Calculated properties

Calculations on the CaTi0.5Ge0.5O3–BiAl0.75Sc0.25O3 heterointerface on BiAl0.75Sc0.25O3(001) with a dielectric-dependent hybrid + spin-orbit coupling yield a valence band discontinuity ΔE_v (positive if higher in CaTi0.5Ge0.5O3) of -1.251 eV, a calculated band gap of CaTi0.5Ge0.5O3 of 4.986 eV and a calculated band gap of BiAl0.75Sc0.25O3 of 3.084 eV. With a dielectric-dependent hybrid + spin-orbit coupling, we obtain for β-Ga2O3/β-Al0.75Ga1.25O3 on β-Al0.25Ga1.75O3(010) (remark: this method failed a lab check: barrier for holes) a valence band discontinuity ΔE_v (positive if higher in β-Ga2O3) of -0.024 eV. Calculations on the silver niobate–sodium niobate heterointerface on NaNbO3(001) with a dielectric-dependent hybrid + spin-orbit coupling yield a valence band discontinuity ΔE_v (positive if higher in AgNbO3) of 1.110 eV, a calculated band gap of AgNbO3 of 2.098 eV and a calculated band gap of NaNbO3 of 3.531 eV. With a dielectric-dependent hybrid + spin-orbit coupling, we obtain for CaZr0.75Sn0.25O3/KTa0.25Nb0.75O3 on SrTiO3(001) a valence band discontinuity ΔE_v (positive if higher in CaZr0.75Sn0.25O3) of -0.273 eV, a calculated band gap of CaZr0.75Sn0.25O3 of 6.589 eV and a calculated band gap of KTa0.25Nb0.75O3 of 3.118 eV. Calculations on the SrHf0.5Sn0.5O3–PbZr0.25Ti0.75O3 heterointerface on PbZr0.25Ti0.75O3(001) with a dielectric-dependent hybrid + spin-orbit coupling yield a valence band discontinuity ΔE_v (positive if higher in SrHf0.5Sn0.5O3) of -1.674 eV, a calculated band gap of SrHf0.5Sn0.5O3 of 6.925 eV and a calculated band gap of PbZr0.25Ti0.75O3 of 2.483 eV. With a dielectric-dependent hybrid + spin-orbit coupling, we obtain for the LaAl0.5Sc0.5O3–potassium niobate heterointerface on NaTa0.75Nb0.25O3(001) a valence band discontinuity ΔE_v (positive if higher in LaAl0.5Sc0.5O3) of -0.001 eV, a calculated band gap of LaAl0.5Sc0.5O3 of 6.534 eV and a calculated band gap of KNbO3 of 2.997 eV. Calculations on the PbHf0.75Ti0.25O3–La0.5Bi0.5ScO3 heterointerface on PbHf0.75Ti0.25O3(001) with a dielectric-dependent hybrid + spin-orbit coupling yield a valence band discontinuity ΔE_v (positive if higher in PbHf0.75Ti0.25O3) of 0.081 eV, a calculated band gap of PbHf0.75Ti0.25O3 of 3.374 eV and a calculated band gap of La0.5Bi0.5ScO3 of 3.849 eV. Calculations on CaZr0.75Sn0.25O3/BaTiO3 on BaTiO3(001) with a dielectric-dependent hybrid + spin-orbit coupling yield a valence band discontinuity ΔE_v (positive if higher in CaZr0.75Sn0.25O3) of -0.898 eV, a calculated band gap of CaZr0.75Sn0.25O3 of 6.490 eV and a calculated band gap of BaTiO3 of 3.187 eV. With a dielectric-dependent hybrid + spin-orbit coupling, we obtain for β-Ga2O3/β-Al1.25Ga0.75O3 on β-Ga2O3(010) (remark: this method failed a lab check: barrier for holes) a valence band discontinuity ΔE_v (positive if higher in β-Ga2O3) of 0.057 eV. With HSE06 + spin-orbit coupling, we obtain for the Al0.1875Ga0.8125As0.375Sb0.625–gallium antimonide heterointerface on GaSb(001) a valence band discontinuity ΔE_v (positive if higher in Al0.1875Ga0.8125As0.375Sb0.625) of -0.146 eV and a calculated band gap of GaSb of 0.589 eV. Calculations on the barium titanate–NaTa0.5Nb0.5O3 heterointerface on La0.5Bi0.5GaO3(001) with a dielectric-dependent hybrid + spin-orbit coupling yield a valence band discontinuity ΔE_v (positive if higher in BaTiO3) of 0.557 eV, a calculated band gap of BaTiO3 of 3.201 eV and a calculated band gap of NaTa0.5Nb0.5O3 of 3.949 eV. With a dielectric-dependent hybrid + spin-orbit coupling, we obtain for the β-(Al0.125Ga0.875)2O3–β-Al0.75In0.25GaO3 heterointerface on β-(Al0.125Ga0.875)2O3(−201) (remark: this method failed a lab check: barrier for holes) a valence band discontinuity ΔE_v (positive if higher in β-(Al0.125Ga0.875)2O3) of -0.074 eV. Calculations on the SrHf0.5Ti0.5O3–Ba0.5Ca0.5TiO3 heterointerface on Ba0.5Ca0.5TiO3(001) with a dielectric-dependent hybrid + spin-orbit coupling yield a valence band discontinuity ΔE_v (positive if higher in SrHf0.5Ti0.5O3) of -0.514 eV, a calculated band gap of SrHf0.5Ti0.5O3 of 4.806 eV and a calculated band gap of Ba0.5Ca0.5TiO3 of 3.390 eV. Calculations on β-Al0.75In0.25GaO3/β-Ga2O3 on β-Ga2O3(001) with a dielectric-dependent hybrid + spin-orbit coupling (remark: this method failed a lab check: barrier for holes) yield a valence band discontinuity ΔE_v (positive if higher in β-Al0.75In0.25GaO3) of -0.013 eV. Calculations on the BaZr0.25Ge0.75O3–PbHf0.25Ti0.75O3 heterointerface on BaZr0.25Ge0.75O3(001) with a dielectric-dependent hybrid + spin-orbit coupling yield a valence band discontinuity ΔE_v (positive if higher in BaZr0.25Ge0.75O3) of -1.088 eV, a calculated band gap of BaZr0.25Ge0.75O3 of 3.768 eV and a calculated band gap of PbHf0.25Ti0.75O3 of 2.500 eV. Calculations on the gallium nitride–In0.125Al0.5Ga0.375N heterointerface on GaN(0001) with HSE06 + spin-orbit coupling (remark: this method failed a lab check: barrier for holes) yield a valence band discontinuity ΔE_v (positive if higher in GaN) of 0.132 eV. With HSE06 + spin-orbit coupling, we obtain for the gallium nitride–InGaN (In content 25%) heterointerface on Mg0.1875Zn0.8125O(0001) (remark: this method failed a lab check: barrier for holes) a valence band discontinuity ΔE_v (positive if higher in GaN) of -0.174 eV. Calculations on CaZrO3/PbHf0.25Sn0.75O3 on La0.5Bi0.5ScO3(001) with a dielectric-dependent hybrid + spin-orbit coupling yield a valence band discontinuity ΔE_v (positive if higher in CaZrO3) of -0.818 eV, a calculated band gap of CaZrO3 of 6.110 eV and a calculated band gap of PbHf0.25Sn0.75O3 of 3.443 eV. Calculations on the lead metagermanate–calcium titanate heterointerface on CaTiO3(001) with a dielectric-dependent hybrid + spin-orbit coupling yield a valence band discontinuity ΔE_v (positive if higher in PbGeO3) of 0.846 eV, a calculated band gap of PbGeO3 of 0.847 eV and a calculated band gap of CaTiO3 of 3.919 eV. With a dielectric-dependent hybrid + spin-orbit coupling, we obtain for the potassium niobate–Ba0.5Ca0.5TiO3 heterointerface on SrTiO3(001) a valence band discontinuity ΔE_v (positive if higher in KNbO3) of -0.214 eV, a calculated band gap of KNbO3 of 2.983 eV and a calculated band gap of Ba0.5Ca0.5TiO3 of 3.390 eV. Calculations on the AlGaN (Al content 50%)–gallium nitride heterointerface on Al0.3125Ga0.6875N(0001) with HSE06 + spin-orbit coupling (remark: this method failed a lab check: barrier for holes) yield a valence band discontinuity ΔE_v (positive if higher in Al0.5Ga0.5N) of -0.411 eV. With a dielectric-dependent hybrid + spin-orbit coupling, we obtain for the β-(Al0.375Ga0.625)2O3–β-AlGaO3 heterointerface on β-AlGaO3(010) (remark: this method failed a lab check: barrier for holes) a valence band discontinuity ΔE_v (positive if higher in β-(Al0.375Ga0.625)2O3) of 0.022 eV. With a dielectric-dependent hybrid + spin-orbit coupling, we obtain for BaHf0.75Ge0.25O3/LaAl0.5Y0.5O3 on BaHf0.75Ge0.25O3(001) a valence band discontinuity ΔE_v (positive if higher in BaHf0.75Ge0.25O3) of -0.373 eV, a calculated band gap of BaHf0.75Ge0.25O3 of 5.848 eV and a calculated band gap of LaAl0.5Y0.5O3 of 6.539 eV. Calculations on the germanium–AlGaAs (Al content 31.25%) heterointerface on GaAs(110) with HSE06 + spin-orbit coupling yield a valence band discontinuity ΔE_v (positive if higher in Ge) of 0.791 eV, a calculated band gap of Ge of 0.711 eV and a calculated band gap of Al0.3125Ga0.6875As of 1.719 eV. With a dielectric-dependent hybrid + spin-orbit coupling, we obtain for SrZrO3/La0.5Bi0.5Sc0.75Lu0.25O3 on LaScO3(001) a valence band discontinuity ΔE_v (positive if higher in SrZrO3) of -1.181 eV, a calculated band gap of SrZrO3 of 5.902 eV and a calculated band gap of La0.5Bi0.5Sc0.75Lu0.25O3 of 3.851 eV. Calculations on the ZnSSe (Se content 50%)–germanium heterointerface on GaAs0.8125P0.1875(110) with HSE06 + spin-orbit coupling yield a valence band discontinuity ΔE_v (positive if higher in ZnS0.5Se0.5) of -1.800 eV, a calculated band gap of ZnS0.5Se0.5 of 2.553 eV and a calculated band gap of Ge of 0.664 eV. Calculations on CdS0.8125Te0.1875/Al0.125Ga0.875As0.1875Sb0.8125 on In0.75Ga0.25As(110) with HSE06 + spin-orbit coupling yield a valence band discontinuity ΔE_v (positive if higher in CdS0.8125Te0.1875) of -1.419 eV, a calculated band gap of CdS0.8125Te0.1875 of 1.524 eV and a calculated band gap of Al0.125Ga0.875As0.1875Sb0.8125 of 0.766 eV. With HSE06 + spin-orbit coupling, we obtain for the MgSSe (Se content 43.75%)–GaAsP (P content 43.75%) heterointerface on Ge(110) a valence band discontinuity ΔE_v (positive if higher in MgS0.5625Se0.4375) of -1.987 eV, a calculated band gap of MgS0.5625Se0.4375 of 3.889 eV and a calculated band gap of GaAs0.5625P0.4375 of 1.595 eV. With a dielectric-dependent hybrid + spin-orbit coupling, we obtain for Ca0.5Pb0.5HfO3/Y0.5Bi0.5Sc0.75Lu0.25O3 on Y0.5Bi0.5Sc0.75Lu0.25O3(001) a valence band discontinuity ΔE_v (positive if higher in Ca0.5Pb0.5HfO3) of 0.117 eV, a calculated band gap of Ca0.5Pb0.5HfO3 of 4.369 eV and a calculated band gap of Y0.5Bi0.5Sc0.75Lu0.25O3 of 4.186 eV. Calculations on the germanium–Hg0.25Zn0.5Cd0.25S heterointerface on Ge(110) with HSE06 + spin-orbit coupling yield a valence band discontinuity ΔE_v (positive if higher in Ge) of 1.773 eV, a calculated band gap of Ge of 0.716 eV and a calculated band gap of Hg0.25Zn0.5Cd0.25S of 2.002 eV. Calculations on the Ba0.5Sr0.5TiO3–yttrium indium oxide heterointerface on Ba0.5Sr0.5TiO3(001) with a dielectric-dependent hybrid + spin-orbit coupling yield a valence band discontinuity ΔE_v (positive if higher in Ba0.5Sr0.5TiO3) of 0.215 eV, a calculated band gap of Ba0.5Sr0.5TiO3 of 3.286 eV and a calculated band gap of YInO3 of 4.871 eV. With a dielectric-dependent hybrid + spin-orbit coupling, we obtain for the lanthanum gallate–BiAlO3 heterointerface on BiAlO3(001) a valence band discontinuity ΔE_v (positive if higher in LaGaO3) of -1.071 eV, a calculated band gap of LaGaO3 of 5.243 eV and a calculated band gap of BiAlO3 of 2.973 eV.